Computed values

| compound | symmetry | theory | result |
|---|---|---|---|
| CrPS4 | C2/m | r2SCAN+rVV10 | chromium phonon band centre 234 cm⁻¹; phosphorus phonon band centre 399 cm⁻¹; sulfur phonon band centre 265 cm⁻¹ |
| Cu2MnTe2 | F-43m, cubic | DFT (r2SCAN) | copper phonon band centre 119 cm⁻¹; manganese phonon band centre 123 cm⁻¹; tellurium phonon band centre 114 cm⁻¹ |
| B2 YIr | Pm-3m, cubic | DFT (r2SCAN) | yttrium phonon band centre 162 cm⁻¹; iridium phonon band centre 96 cm⁻¹ |
| Ga2TeSeS | Cc, monoclinic | r2SCAN+rVV10 | gallium phonon band centre 171 cm⁻¹; tellurium phonon band centre 116 cm⁻¹; selenium phonon band centre 151 cm⁻¹; sulfur phonon band centre 233 cm⁻¹ |
| BaCuSi2P3 | P2_1/m, monoclinic | DFT (r2SCAN) | barium phonon band centre 72 cm⁻¹; copper phonon band centre 120 cm⁻¹; silicon phonon band centre 338 cm⁻¹; phosphorus phonon band centre 272 cm⁻¹ |
| CaC2O2N2 | R3c | DFT (r2SCAN) | calcium phonon band centre 189 cm⁻¹; carbon phonon band centre 992 cm⁻¹; oxygen phonon band centre 502 cm⁻¹; nitrogen phonon band centre 728 cm⁻¹ |
| Ba2Sn | Pnma, orthorhombic | DFT (r2SCAN) | phonon band center 71 cm⁻¹; Debye temperature from the mean lattice vibrational frequency 136 K; max. phononic bandgap width 0 cm⁻¹; zero-point energy 13.2 meV per atom; specific heat cv at 298 K 0.188 kJ/(kg K) |
| molybdenum diphosphide | Cmc2_1, orthorhombic | DFT (r2SCAN) | molybdenum phonon band centre 233 cm⁻¹; phosphorus phonon band centre 337 cm⁻¹ |
| Ag2CuAsS4 | I-4, tetragonal | DFT (r2SCAN) | silver phonon band centre 66 cm⁻¹; copper phonon band centre 115 cm⁻¹; arsenic phonon band centre 203 cm⁻¹; sulfur phonon band centre 242 cm⁻¹ |
| YSc(AsO4)2 | I-4m2, tetragonal | DFT (r2SCAN) | yttrium phonon band centre 208 cm⁻¹; scandium phonon band centre 234 cm⁻¹; arsenic phonon band centre 339 cm⁻¹; oxygen phonon band centre 462 cm⁻¹ |
| NaSbCl2F4 | P4_2/m, tetragonal | DFT (r2SCAN) | sodium phonon band centre 163 cm⁻¹; antimony phonon band centre 216 cm⁻¹; chlorine phonon band centre 176 cm⁻¹; fluorine phonon band centre 303 cm⁻¹ |
| Ba(ClO3)2 | Fdd2 | DFT (r2SCAN) | barium phonon band centre 93 cm⁻¹; chlorine phonon band centre 483 cm⁻¹; oxygen phonon band centre 413 cm⁻¹ |
| La3Al5O12 garnet | - | DFT (r2SCAN) | lanthanum phonon band centre 153 cm⁻¹; aluminum phonon band centre 427 cm⁻¹; oxygen phonon band centre 455 cm⁻¹ |
| Tb2SnS5 | Pbam, orthorhombic | DFT (r2SCAN) | terbium phonon band centre 104 cm⁻¹; tin phonon band centre 138 cm⁻¹; sulfur phonon band centre 242 cm⁻¹ |
| Ba2ZnMoO6 | Fm-3m, cubic | DFT (r2SCAN) | barium phonon band centre 108 cm⁻¹; zinc phonon band centre 153 cm⁻¹; molybdenum phonon band centre 270 cm⁻¹; oxygen phonon band centre 388 cm⁻¹ |
| Cs2MoSe4 | Pnma, orthorhombic | r2SCAN+rVV10 | cesium phonon band centre 56 cm⁻¹; molybdenum phonon band centre 241 cm⁻¹; selenium phonon band centre 124 cm⁻¹ |
| Ag2BeSnSe4 | I-4, tetragonal | r2SCAN+rVV10 | silver phonon band centre 74 cm⁻¹; beryllium phonon band centre 443 cm⁻¹; tin phonon band centre 141 cm⁻¹; selenium phonon band centre 150 cm⁻¹ |
| rubidium tetrachlorocuprate(II) | Cmce, orthorhombic | r2SCAN+rVV10 | rubidium phonon band centre 72 cm⁻¹; copper phonon band centre 151 cm⁻¹; chlorine phonon band centre 152 cm⁻¹ |
| AuBe5 | F-43m | DFT (r2SCAN) | gold phonon band centre 98 cm⁻¹; beryllium phonon band centre 464 cm⁻¹ |
| EuHfS3 | Pnma, orthorhombic | DFT (r2SCAN) | europium phonon band centre 81 cm⁻¹; hafnium phonon band centre 112 cm⁻¹; sulfur phonon band centre 231 cm⁻¹ |
| chalcopyrite magnesium germanium diphosphide | - | DFT (r2SCAN) | magnesium phonon band centre 248 cm⁻¹; germanium phonon band centre 192 cm⁻¹; phosphorus phonon band centre 288 cm⁻¹ |
| HP-potassium triborate | - | DFT (r2SCAN) | potassium phonon band centre 125 cm⁻¹; boron phonon band centre 876 cm⁻¹; oxygen phonon band centre 590 cm⁻¹ |
| Cu3Au-type MnZn3 | - | DFT (r2SCAN) | manganese phonon band centre 183 cm⁻¹; zinc phonon band centre 146 cm⁻¹ |
| Zr2CN | P4/mmm, tetragonal | DFT (r2SCAN) | zirconium phonon band centre 204 cm⁻¹; carbon phonon band centre 542 cm⁻¹; nitrogen phonon band centre 464 cm⁻¹ |